Simulation summary

Calculations on rhombohedral AcRu2U (R-3m, no. 166) with r²SCAN yield an average imaginary part of the interband relative permittivity (800–2500 nm) of 35.

Calculations on trigonal Ba3CoO9Sn2 (P-3m1, no. 164) with r2SCAN+U yield a rate of change of the band gap with pressure of 10.1 meV/GPa, a calculated ∂E_g/∂(ln V) of -1.56 eV, a calculated direct band gap deformation potential ∂E_g,dir/∂ln V of -1.49 eV, a fractional change in magnetic moment per fractional change in volume of -0.02 and an inverse volume compressibility of 154 GPa.

Calculations on orthorhombic CaCdNa2Sb2 (Pmc2_1, no. 26) with r2SCAN+rVV10 yield a principal component of the electric field gradient at the calcium site of 0.73 ×10²¹ V/m², an EFG asymmetry parameter η at the Ca site of 0.58, an abs(C_Q) for Ca of 0.719 MHz, a highest Ca NQR frequency of 0.149 MHz, a principal component of the electric field gradient at the cadmium site of 5.19 ×10²¹ V/m² and an EFG asymmetry parameter η at the Cd site of 0.79.

With r2SCAN+rVV10, we obtain for Cr2Se2IBr (Pmm2) a Cr 3d orbital occupancy per atom of 4.7, a barycentre of the filled part of the Cr 3d band referenced to the valence band edge E_v of -2.25 eV, a Se 4p orbital occupancy per atom of 4.6, a barycentre of the filled part of the Se 4p band referenced to the valence band edge E_v of -2.96 eV, an I 5p orbital occupancy per atom of 5.2 and a barycentre of the filled part of the I 5p band referenced to the valence band edge E_v of -2.23 eV.

With r²SCAN, we obtain for orthorhombic NbO3Sr (Imma, no. 74) an average volume of strontium atoms by Bader partitioning of 16.3 Å³, an average volume of niobium atoms by Bader partitioning of 9.8 Å³ and an average volume of oxygen atoms by Bader partitioning of 13.1 Å³.

Calculations on monoclinic AgPdSr3 (P2_1/c, no. 14) with r²SCAN yield an average volume of strontium atoms by Bader partitioning of 26.1 Å³, an average volume of palladium atoms by Bader partitioning of 47.5 Å³ and an average volume of silver atoms by Bader partitioning of 47.7 Å³.

Calculations on trigonal Ag2GaMgZn (P3m1, no. 156) with r²SCAN yield a shortest Ag–Ga bond length of 2.55 Å, a shortest Ag–Zn bond length of 2.56 Å and a shortest Mg–Ag bond length of 2.70 Å.

Calculations on hexagonal C2GaSV4 (P-6m2, no. 187) with r²SCAN yield a mean net atomic charge of V from Bader analysis of 1.34 e, a mean net atomic charge of Ga from Bader analysis of -0.62 e, a mean net atomic charge of C from Bader analysis of -1.79 e and a mean net atomic charge of S from Bader analysis of -1.15 e.